Simulation summary

1. bare monoclinic HfO2(001), etch step *HfF2 + HF(g) → *HfF2-F + H (on 1 O), where F is shared with Hf (HF splitting its H-F bond; once the site has reacted with 2 HF), 1.06 nm² cell: r2SCAN+rVV10 (remark: not checked against measurements; the product is barely a minimum; the surface is metastable, as it has a lower form) energy of the product relative to the separated reactants -0.30 eV
2. reaction TiCpCl3* → TiCpCl2* + Cl* on Si-terminated C54-TiSi2(111) precovered with 8.8 Si per nm², surface cell area 1.36 nm²: RPBE//rev-vdW-DF2 ETS − E(gas-phase reactant) 1.05 eV, change in transition-state energy from the clean surface, with both energies relative to the gas -0.38 eV
3. Ge_1 on clean InP(110): transition-state theory on PBEsol with r2SCAN+rVV10's prefactor (remark: the same calculation in r2SCAN+rVV10 missed its lab check on barriers) per-path rate constant for hopping in the lowest-barrier direction at 25 °C 12000 s⁻¹, per-path rate constant for hopping in the lowest-barrier direction at 100 °C 570000 s⁻¹, per-path rate constant for hopping in the lowest-barrier direction at 250 °C 4.8e+07 s⁻¹, per-path rate constant for hopping in the lowest-barrier direction at 400 °C 5.6e+08 s⁻¹
4. Al(N(CH3)2)2 adsorbed on Al-terminated θ-CuAl2(001) precovered with 13.7 O per nm², 1.46 nm² cell: RPBE//rev-vdW-DF2 (remark: the same calculation in rev-vdW-DF2 missed its lab check on clean surfaces; the surface itself rearranges; the layer rearranges into a lower form than its reference; may include a further rebuilding of the surface) formation energy ΔEf with respect to solid aluminum and gaseous CH4, NH3 and H2 2.82 eV, E_ads − E_ads(clean surface), positive if weaker -0.73 eV
5. diamond (C), Ge_C-N_C pair, net charge 0, electron spin 1/2, roughly Cs local symmetry: HSE06 net unpaired spin on all carbon atoms combined 0.81 electrons, net unpaired spin on all germanium atoms combined 0.00 electrons, net unpaired spin on all nitrogen atoms combined 0.19 electrons
6. additional molybdenum atom in the amorphous Hf2Si2O5N2 matrix, q = 0 e, averaged over the simulation cells: r2SCAN+rVV10 on r2SCAN geometries (remark: not checked against measurements; a learned potential made the glass) Em (10 Å, from lowest-energy site) 2.56 eV
7. wurtzite GaN in P63mc, Au on Ga's site, charge -2, no free-carrier scattering, averaged over directions: r2SCAN + T-matrix and Boltzmann transport (remark: this method missed its lab check on dopants that give free carriers; the defect's scattering is probably a little low) phononic thermal conductivity at room temperature with 1 × 10¹⁷ defects per cubic centimeter 238 W m-1 K-1, lattice component of the thermal conductivity at room temperature with 1 × 10¹⁸ defects per cm³ 223 W m-1 K-1, phonon contribution to the thermal conductivity at room temperature with 1 × 10¹⁹ defects per cm³ 169 W m-1 K-1, κ_latt(300 K) at a defect concentration of 1×10²⁰ cm⁻³ 70.4 W m-1 K-1, κ_lat(300 K) at a defect concentration of 1×10²¹ cm⁻³ 19.7 W m-1 K-1
8. the reaction Ni(CH2CHCH2)2* → Ni(CH2CHCH2)* + CH2CHCH2* on Si-terminated NiSi2(111) precovered with 5.2 CH2CHCH2 per nm², 1.15 nm² cell: rev-vdW-DF2 (remark: the layer has a lower arrangement that the search missed; the layer rearranges into a higher form than its reference, and a lower one may exist; the search may have missed a lower arrangement of the layer) dTS(Ni-C), breaking bond 3.05 angstrom, magnitude of the TS imaginary frequency with the slab atoms held fixed 46 cm⁻¹, net QTAIM charge on the adsorbate in the transition state -1.20 e, ZPE difference between transition state and initial state 0.05 eV